{"compound": "N_O-H complex near the a-Al2O3/a-InGaZnO4 interface", "system": "2.7 angstroms inside the InGaZnO4 (amorphous) from interface 2", "method": "r2SCAN", "remark": "one site in one model; the defect moves or rebonds away from this site; an unsure charge correction; the passivant doesn't stay bonded at the defect; includes a wider rearrangement of the stack; its depth differs with its charge; not checked against measurements", "H binding energy relative to interstitial H 4.7 Å into a-InGaZnO4, positive if bound, E_F at midgap of a-InGaZnO4 [eV]": -0.96}